Calculated properties

- single-atom Si on monolayer h-BN: rev-vdW-DF2 (remark: the same calculation in r2SCAN+rVV10 missed its lab check on barriers) lowest hopping diffusion barrier 0.420 eV
- isolated Rh adatom on Al(100): RPBE (remark: the same calculation in r2SCAN+rVV10 missed its lab check on barriers; the adatom is metastable, as it's lower once it enters or rearranges the surface; it may sink or react before it hops; the adatom is partly embedded, or the surface buckles under it) lowest hopping diffusion barrier 0.368 eV
- single Cl adatom on the clean (0001) surface of α-quartz SiO2, reconstructed into siloxane bridges: DFT (PBEsol) (remark: the same calculation in r2SCAN+rVV10 missed its lab check on barriers) lowest hopping diffusion barrier 0.119 eV, activation energy for adatom hopping in the second easiest direction 0.119 eV
- one Ge adatom on Si(111):Cl (one Cl on each surface Si): HSE06//r2SCAN+rVV10 (remark: the same calculation in r2SCAN+rVV10 missed its lab check on barriers; the adatom is metastable, as it's lower once it enters or rearranges the surface; it may sink or react before it hops; the program warned about an electronic state) lowest hopping diffusion barrier 0.594 eV
- isolated Ag adatom on Re(0001): DFT (PBEsol) (remark: the same calculation in r2SCAN+rVV10 missed its lab check on barriers) lowest hopping diffusion barrier 0.124 eV
- isolated Ta adatom on the bare ZrN(100) surface: RPBE (remark: the same calculation in r2SCAN+rVV10 missed its lab check on barriers; the program warned about an electronic state) lowest hopping diffusion barrier 1.025 eV
- isolated Y adatom on the clean (010) surface of NiSi (space group Pnma, shortest axis b): r2SCAN+rVV10 (remark: this method missed its lab check on barriers; the adatom is metastable, as it's lower once it enters or rearranges the surface; it may sink or react before it hops; the thin slab distorts; the surface is metastable, as it has a lower form) lowest hopping diffusion barrier 1.422 eV
- isolated osmium adatom on the clean (0001) face of alpha-phase Al2O3: DFT (PBEsol) (remark: the same calculation in r2SCAN+rVV10 missed its lab check on barriers) lowest hopping diffusion barrier 0.509 eV
- a single Al adatom on monolayer 1T-PtS2: HSE06//r2SCAN+rVV10 (remark: the same calculation in r2SCAN+rVV10 missed its lab check on barriers; the adatom is metastable, as it's lower once it enters or rearranges the surface; it may sink or react before it hops) lowest hopping diffusion barrier 0.634 eV
- lone vanadium adatom on otherwise adsorbate-free β-Mo2N(001): r2SCAN+rVV10 (remark: this method missed its lab check on barriers; the slab's magnetism may be an artefact) lowest hopping diffusion barrier 0.502 eV
- single cobalt adatom on gold (111) subjected to 3% in-plane biaxial compression: DFT (PBEsol) (remark: not checked against measurements) lowest hopping diffusion barrier 0.079 eV
- isolated Pd adatom on Cu(100): DFT (PBEsol) (remark: the same calculation in r2SCAN+rVV10 missed its lab check on barriers) lowest hopping diffusion barrier 0.762 eV, adatom–substrate atom exchange barrier 0.943 eV
- single Hf adatom on TiN(111) with 1 ML of O occupying the sites of the next N layer: r2SCAN+rVV10 (remark: this method missed its lab check on barriers; an idealized termination) lowest hopping diffusion barrier 1.225 eV
- Al on C(111) diamond fully capped with H (one per top C atom), single-adatom limit: r2SCAN+rVV10 (remark: this method missed its lab check on barriers; a lower point lies beside this saddle) lowest hopping diffusion barrier 0.003 eV
- a single As adatom on bare GaAs(110): rev-vdW-DF2 (remark: the same calculation in r2SCAN+rVV10 missed its lab check on barriers; a lower route may have been missed) lowest hopping diffusion barrier 0.931 eV, activation energy for adatom hopping in the second easiest direction 1.097 eV
- a single W adatom on two layers of pseudomorphic Pd on Ru(0001): DFT (PBEsol) (remark: not checked against measurements; the added element's arrangement is assumed) lowest hopping diffusion barrier 0.100 eV, adatom–substrate atom exchange barrier 0.804 eV
- a single Ta adatom on W(211): r2SCAN+rVV10 (remark: this method missed its lab check on barriers; the program warned about an electronic state; the slab's magnetism may be an artefact) lowest hopping diffusion barrier 0.716 eV, activation energy for adatom hopping in the second easiest direction 3.241 eV, adatom–substrate atom exchange barrier 2.080 eV
- W monomer on Mo(110) with a quarter of the first-layer atoms replaced by Cr: RPBE (remark: not checked against measurements; the added element's arrangement is assumed) lowest hopping diffusion barrier 1.106 eV, adatom–substrate atom exchange barrier 1.872 eV
- a single Ni adatom on bare InP(110): r2SCAN+rVV10 (remark: this method missed its lab check on barriers; the adatom is metastable, as it's lower once it enters or rearranges the surface; it lies within the top layers, so is no ordinary adatom) lowest hopping diffusion barrier 0.563 eV, activation energy for adatom hopping in the second easiest direction 1.486 eV
- one Pt adatom on strained Rh(111) (εxx = εyy = +3%): RPBE (remark: not checked against measurements; the program warned about an electronic state) lowest hopping diffusion barrier 0.144 eV
- a single Mn adatom on Ta(110) under 1.5% of biaxial compression: RPBE (remark: not checked against measurements) lowest hopping diffusion barrier 0.301 eV
- single Cl adatom on bare rutile TiO2(110): r2SCAN+rVV10 (remark: this method missed its lab check on barriers; the search for paths was incomplete; may depend on the cell and k-mesh; depends on the slab's thickness) lowest hopping diffusion barrier 0.185 eV, activation energy for adatom hopping in the second easiest direction 0.905 eV
- lone rhenium adatom on monolayer MoTe2: r2SCAN+rVV10 (remark: this method missed its lab check on barriers; the adatom is metastable, as it's lower once it enters or rearranges the surface; it may sink or react before it hops; assumes that the spin changes freely along the path) lowest hopping diffusion barrier 0.680 eV
- isolated V adatom on the bare RuAl(110) surface: RPBE (remark: the same calculation in r2SCAN+rVV10 missed its lab check on barriers; functionals disagree on its spin) lowest hopping diffusion barrier 1.078 eV, activation energy for adatom hopping in the second easiest direction 1.094 eV
- one boron atom adsorbed on a 1T-phase SnS2 monolayer: rev-vdW-DF2 (remark: the same calculation in r2SCAN+rVV10 missed its lab check on barriers) lowest hopping diffusion barrier 1.777 eV